| formula | space group | system | functional | remark | result |
|---|---|---|---|---|---|
| Mg3B4 | R-3m | - | rev-vdW-DF2 | - | atomic volume 11.3 Å³ per atom |
| V5ReN3 | Cm | - | DFT (r2SCAN) | - | bulk modulus B0 301 GPa |
| LiHg2InTe4 | I-4 | temperature: 300 | DFT (r2SCAN) | - | κL,c(300 K) from DFT (r2SCAN) + phonon BTE 0.63 W m⁻¹ K⁻¹ |
| InGe2Te4 | R-3m | - | rev-vdW-DF2 | - | atomic volume 29.1 Å³ per atom |
| LaZn2Al2 | I4/mmm | - | DFT (r2SCAN) | - | ΔHf -0.51 eV atom⁻¹ |
| LuHf7Os8 | Pm-3m | - | DFT (r2SCAN) | - | bulk modulus B0 226 GPa |
| AgGaSi2P4 | I-4 | (101)-oriented surface | DFT (r2SCAN) | may be polar | specific surface energy 0.94 J/m² |
| ZnSnO2 | Cmc21 | - | r2SCAN+rVV10 | - | atomic volume 15.4 Å³ per atom |
| Cs2TlCuSnTe4 | P212121 | - | hybrid DFT (HSE06) | - | theoretical minimum direct band gap 1.49 eV; theoretical Eg (with SOC) 1.24 eV |
| Pb5Ti6SnO18 | P4mm | - | hybrid DFT (HSE06) | - | magnetic moment 0.00 μ_B/atom |
| cubic BaMoO3 | - | - | r2SCAN+rVV10 | - | atomic volume 13.2 Å³ per atom |
| ZnAl2ZrN4 | Pc | - | DFT (r2SCAN) | - | ρ_calc 4.65 g/cm³; cohesive energy Ec 5.51 eV atom⁻¹ |
| PrPd4Te2 | P42/mnm | - | DFT (r2SCAN) | - | ΔHf -0.76 eV atom⁻¹ |
| RhTa13O34 | P1 | - | hybrid DFT (HSE06) | - | theoretical minimum direct band gap 3.46 eV |
| SrLa3Mn4Sn4 | P4/nmm | - | DFT (r2SCAN) | - | ρ_calc 6.18 g/cm³; signed distance to the hull of all other phases (positive above) 17 meV per atom; cohesive energy Ec 3.87 eV atom⁻¹; DOS at EF 0.12 per eV per atom |
| K3Mo2O7Br | P63/mmc | - | r2SCAN+rVV10 | - | atomic volume 19.5 Å³ per atom |